DFT results

Calculations on Au_Mg (13-fold site) in Mg3RhAg2 [No. 123] (1 in 12) with hybrid DFT (HSE06) yield a substitution energy of 0.9 eV.
Calculations on Sn_Hf in Y2HfN3 [No. 164] (1 in 4) with r²SCAN+SOC yield a substitution energy of 5.9 eV.
Calculations on P substituting for Te (site 3 of 4) in CdHg5S2Te4 [P3m1] (1 in 12) with DFT (LDA) (remark: doubtful: it includes the strain energy of another functional's geometry) yield a substitution energy of 0.7 eV.
Calculations on Sb_Se (next to 1 Si and 1 Sn) in SnGe2SiSe8 [No. 3] (1 in 16) with DFT (PBEsol) yield a substitution energy of 1.5 eV.
With hybrid DFT (HSE06), we obtain for Mo substituting for Ti in Ti2NbSn [P4/mmm] (1 in 16) a substitution energy of 0.4 eV.
Calculations on Fe_Sn (7-fold site) in Ru3Sn7 [No. 229] (1 in 28) with DFT (r2SCAN) yield a substitution energy of 1.4 eV.
Calculations on Zr_Y in YSc7 [No. 225] (1 in 4) with DFT (PBEsol) yield a substitution energy of -0.2 eV.
Calculations on Pb_Ga (next to 3 N) in GaAlNAs [No. 8] (1 in 9) with DFT (PBEsol) yield a substitution energy of 1.7 eV.
With optB88-vdW, we obtain for Cd_Pd (site 2 of 3) in vysotskite (PdS) (1 in 16) (remark: doubtful: it includes the strain energy of another functional's geometry) a substitution energy of -0.1 eV.
Calculations on Sn_As (next to 2 Hf and 4 La) in La4HfAs5 [No. 79] (1 in 15) with DFT (PBEsol) yield a substitution energy of 1.8 eV.
With r²SCAN+D3(BJ)-ATM, we obtain for Au_Zn in Mg2SnZnO4 [No. 25] (1 in 4) a substitution energy of 1.6 eV.
With DFT (PBEsol), we obtain for P_S (site 4 of 5) in Cd4Hg3S5Se2 [No. 8] (1 in 15) a substitution energy of 1.5 eV.
With hybrid DFT (HSE06), we obtain for C_P (9-fold site) in MgCo6P4 [No. 187] (1 in 12) a substitution energy of 3.5 eV.
With hybrid DFT (HSE06), we obtain for Br_O (next to 2 Sc and 1 Ta) in wolframite-type ScTaO4 (1 in 16) a substitution energy of 6.4 eV.
Calculations on Hf_Ta in Ta2PdSe6 [No. 12] (1 in 6) with revTPSS (remark: doubtful: it includes the strain energy of another functional's geometry) yield a substitution energy of -1.0 eV.
Calculations on Nb_Sc in YScRhNi [No. 216] (1 in 8) with hybrid DFT (HSE06) yield a substitution energy of 1.7 eV.